Calculated properties

Within r²SCAN ΔSCF on r²SCAN+rVV10 geometries, an O atom (bonded to H and O, and to Hf of the surface; donating an H bond to F) of intact adsorbed H2O2 on monoclinic HfO2 (-111) surface after fluorination (18.3 × 10¹⁴ F atoms/cm²) (at a coverage of 0.76/nm²) (remark: its lab check passed, but had no case like this; the surface is metastable, as it has a lower form; a bond of the surface opens) is found to have an initial-state contribution to the O 1s core-level shift relative to the substrate peak of 2.26 eV.
Within r²SCAN ΔSCF on r²SCAN+rVV10 geometries, an O atom (in AlClHO; bonded to H and Al; accepting an H bond from O) of the adsorbed product of the step O-AlCl2* + H2O → O-AlCl(OH)* + HCl (earlier: AlCl3 monomer binds at O-H and loses Cl as HCl) on hydroxylated hexagonal La2O3(0001), with 10.0 OH per nm² (coverage 0.83 per nm²) (remark: not checked against measurements; one of several forms of this termination; the surface is metastable, as it has a lower form; the product may have lower forms) is found to have an initial-state part of BE(O 1s) − BE(1s of O bonded to 2 H in H2O gas) of -1.94 eV.